{"compound": "trigonal Pb2CdI6", "space_group": "P-31m, No. 162", "system": "-0.75% (0001) biaxial strain", "method": "PET-OMAD-S+D3(BJ) (machine-learned potential)", "energy relative to the unstrained cell [meV/atom]": 0.418, "mean in-plane stress, positive in tension [GPa]": -0.238}
{"compound": "β-cristobalite silicon(IV) oxide", "space_group": "I-42d, No. 122", "system": "+4.5% (110) biaxial strain", "method": "r2SCAN", "lowest optical phonon at the zone centre (negative if imaginary) [cm⁻¹]": 100.5}
{"compound": "tetragonal ordered In0.8Al0.2P", "space_group": "I-4m2, No. 119", "method": "GFN1-xTB (tight binding)", "volume [Å³/atom]": 25.4}
{"compound": "orthorhombic SrAlGaSe4", "space_group": "Ama2, No. 40", "system": "cell parameters taken from BaAlGaSe4", "method": "PBEsol", "static dielectric constant": 11.3}
{"compound": "monoclinic K3Sc3Se2STe3", "space_group": "Cm, No. 8", "method": "r2SCAN", "volume [Å³/atom]": 28.6}
{"compound": "tetragonal RbK2AgO2", "space_group": "I4/mmm, No. 139", "method": "PBEsol", "hole mass (harmonic mean over directions) [m_e]": 2.200, "shear modulus (Hill average) [GPa]": 11.89, "Young's modulus (Hill average) [GPa]": 31.78, "elastic constant C11 [GPa]": 57.55, "elastic constant C12 [GPa]": 11.70}
{"compound": "tetragonal ordered Si3Mo0.5W0.5Co2", "space_group": "I4/mmm, No. 139", "method": "HSE06", "volume [Å³/atom]": 11.5}
{"compound": "orthorhombic ordered Hf0.5Zr0.5Ga", "space_group": "Amm2, No. 38", "method": "LDA", "density of states within about 0.2 eV of the Fermi level [states/eV per atom]": 0.563, "mean Fermi velocity [10⁵ m/s]": 4.377}
{"compound": "pyrite-type plumbic oxide", "method": "PET-MAD-S 1.6+D3(BJ) (machine-learned potential)", "lowest optical phonon at the zone centre (negative if imaginary) [cm⁻¹]": 40.25}
{"compound": "Sc3Sb2Se", "space_group": "Immm", "method": "r2SCAN", "lattice constant a [Å]": 4.049, "lattice constant b [Å]": 5.770, "lattice constant c [Å]": 12.21, "density [g/cm³]": 5.325, "mean distance to the nearest neighbour [Å]": 2.848}
{"compound": "tetragonal Mg2PdIn", "space_group": "P4/mmm, No. 123", "method": "PBEsol", "transverse speed of sound in a polycrystal [km/s]": 1.993, "elastic Debye temperature [K]": 253.4}
{"compound": "hexagonal MoZr3Nb2N6", "space_group": "P-6m2, No. 187", "method": "PBEsol", "volume [Å³/atom]": 10.9}
{"compound": "Mo4S7Se", "space_group": "Cm", "method": "r2SCAN", "computed band gap [eV]": 0.93}
{"compound": "orthorhombic Rb2Cu2OSe", "space_group": "Amm2, No. 38", "method": "HSE06", "computed band gap [eV]": 2.32}
{"compound": "TaNbPt2", "space_group": "C2/m", "system": "+2.4% biaxial strain in the (001) plane", "method": "LDA", "density of states within about 0.2 eV of the Fermi level [states/eV per atom]": 0.867}
{"compound": "hexagonal HfZr2N3", "space_group": "P-6m2, No. 187", "method": "MS2", "formation energy [eV/atom]": -1.83}